Simulation summary

the reaction Mo((CH3)3CN)2(N(CH3)2)2* → Mo(CH3C(CH2)(CH3)N)((CH3)3CN)(N(CH3)2)2* + H* on Mo(110) precovered with 9.1 NH per nm² (1.75 nm² cell) was studied in rev-vdW-DF2 (remark: this method missed its lab check on clean surfaces' barriers; it may split as it lands; the layer rearranges into a higher form than its reference, and a lower one may exist; getting through the layer probably has a higher barrier), where its activation barrier from the adsorbed reactant equals 0.46 eV.
Within r2SCAN+rVV10//rev-vdW-DF2, Rh(cyclo-CCHCHCHCH)(C2H4)2* → Rh(C2H4)2* + cyclo-CCHCHCHCH* on Rh(111) (remark: the same calculation in rev-vdW-DF2 missed its lab check; the saddle has no imaginary mode on a rigid slab; the slab's lower magnetic state isn't used) is found to have an activation barrier from the adsorbed reactant of 0.61 eV.
the decomposition of SiH2I* into SiH2* and I* over Ni/Si-terminated NiSi(010) (lattice constants ordered b < a < c) was studied in rev-vdW-DF2 (remark: this method missed its lab check), where its activation barrier from the adsorbed reactant equals 0.20 eV.
Within optB88-vdW//rev-vdW-DF2, the decomposition SiI3CH2CHCH2* → SiI2CH2CHCH2* + I* over Si-terminated IrSi(011), indexed with b < a < c (remark: the same calculation in rev-vdW-DF2 missed its lab check) is found to have an activation barrier from the adsorbed reactant of 0.53 eV and an energy of the transition state relative to the gas-phase reactant of -0.96 eV.
the reaction Ir(acac)* → Ir(CH3C(O)CC(CH3)O)* + H* on Ir(211) (acac: acetylacetonate) was studied in optB88-vdW//rev-vdW-DF2 (remark: the same calculation in rev-vdW-DF2 missed its lab check), where its activation barrier from the adsorbed reactant equals 0.80 eV.
Within rev-vdW-DF2, the reaction CH2C* → CHC* + H* on Si-terminated PtSi(011) (axes b < a < c) (remark: this method missed its lab check; the surface itself rearranges) is found to have an activation barrier from the adsorbed reactant of 0.81 eV.
Within rev-vdW-DF2, Si2H6(ads) → SiH3SiH2(ads) + H(ads) on TiSi2(111) (C54 phase, Si termination, Cl precoverage 10.3 nm⁻²) (1.36 nm² cell) (remark: this method missed its lab check on clean surfaces' barriers; the surface itself rearranges; the layer rearranges into a lower form than its reference; an adsorbed state may be short-lived; it may split as it lands; the layer has a lower arrangement that the search missed; the barrier may be too high, as the path starts above the reactants' lowest state; counts from the reactant's rearranged layer; the top may be too high, as its layer is in a higher form than the reactant's; may include a further rebuilding of the surface) is found to have an activation barrier from the adsorbed reactant of 1.50 eV.
Within optB88-vdW//rev-vdW-DF2, bond cleavage in CH3NCH2* yielding CH3NCH* + H* on ε-TaN(10-11) terminated by N atoms (remark: the same calculation in rev-vdW-DF2 missed its lab check) is found to have an activation barrier from the adsorbed reactant of 0.47 eV and an energy of the transition state relative to the gas-phase reactant of -2.79 eV.